We ran hybrid DFT (HSE06) on the N2 interstitial in amorphous In2O3 (mean over positions adjacent to cavities, electron chemical potential at the CBM, measured from N2 gas) (remark: a learned potential made the glass; not checked against measurements; without dispersion) and found that its E_form, charge state 0 is 1.47 eV.

We ran optB88-vdW//rev-vdW-DF2 on NiCl on Al/Ni-terminated NiAl(110) (remark: the same calculation in rev-vdW-DF2 missed its lab check) and found that its formation energy with Ni(s), HCl(g) and H2(g) as reference states is -0.59 eV.

We ran r2SCAN+rVV10//rev-vdW-DF2 on CH3CH2CH2 on Hf/N-terminated HfN(100) (remark: the same calculation in rev-vdW-DF2 missed its lab check; the program warned about an electronic state) and found that its formation energy with CH4(g) and H2(g) as reference states is 1.12 eV.

We ran hybrid DFT (HSE06) on the O interstitial at the SiO2/Si0.75Ge0.25(110) interface (Si0.75Ge0.25 strained to Si) (0.3 Å into the Si0.75Ge0.25 from interface 1, bonded to 2 Si at charge 0, Fermi level at the VBM of Si0.75Ge0.25, against O2 molecules) (remark: one site in one model; not checked against measurements) and found that its E_form(q = 0) is -3.87 eV.

When atomic boron adsorbed on rhodium (111) with boron preadsorbed at 23.8 atoms/nm² (slab area 1.01 × 10⁻¹⁴ cm² per cell) is calculated with rev-vdW-DF2 (remark: this method missed its lab check on clean surfaces; the surface itself rearranges; the layer has a lower arrangement that the search missed), the formation energy with BH3(g) and H2(g) as reference states is -1.90 eV and the ΔΔE_ads vs. clean surface (positive = weaker binding) is -0.61 eV.

When SiO2/Si(001) interface with a nearby oxygen vacancy (in a-SiO2 0.6 Å from interface 2, at a site bound to 2 Si, Fermi energy at the Si valence-band edge, against the isolated O2 molecule) is calculated with HISS (remark: one site in one model; not checked against measurements), the E_form(q = +2) is 7.45 eV, the E_form(q = +1) is 7.39 eV and the E_form(q = 0) is 6.02 eV.

We ran r2SCAN+rVV10//rev-vdW-DF2 on SiH2I adsorbed on the (10-12) facet of TaSi2 with Si as the terminating layer (remark: the same calculation in rev-vdW-DF2 missed its lab check) and found that its energy of formation from SiH4(g), HI(g) and H2(g) is -1.87 eV.

When cyclo-C(CH2CH3)CH(O)CHCHCHCH adsorbed on Ru(10-15) is calculated with RPBE//rev-vdW-DF2 (remark: the same calculation in rev-vdW-DF2 missed its lab check), the energy of formation from CH4(g), H2O(g) and H2(g) is 8.96 eV.

We ran DD-PBE0 on chlorine substituting for oxygen in amorphous InGaZnO4 (O site with Ga–O = 1.83 Å and In–O = 2.11, 2.18, 2.27 Å before defect formation, E_F = E_CBM, chemical potentials from ½Cl2 and ½O2) (remark: a learned potential made the glass; not checked against measurements; one site in one model; a lower form of another sort isn't counted) and found that its E_form, charge state +1 is 3.42 eV.

When CHNH2 adsorbed on the (100) facet of RuAl with Al as the terminating layer is calculated with optB88-vdW//rev-vdW-DF2 (remark: the same calculation in rev-vdW-DF2 missed its lab check), the energy of formation from CH4(g), NH3(g) and H2(g) is 1.45 eV.

We ran DFT (r2SCAN) on substitutional N on the O site in amorphous In-Ga-O (In:Ga = 1:5) (at an O site with original bond lengths of 1.85 and 1.86 Å (Ga–O) and 2.18 Å (In–O), E_F at the CBM, relative to ½N2 and ½O2) (remark: a learned potential made the glass; not checked against measurements, and a related check on crystals missed; one site in one model) and found that its E_form, charge state +1 is 4.94 eV and its E_form, charge state -1 is 4.08 eV.

We ran rev-vdW-DF2 on atomic cobalt adsorbed on Si-terminated CoSi2(111) (remark: this method missed its lab check) and found that its formation energy referenced to solid Co is -0.24 eV.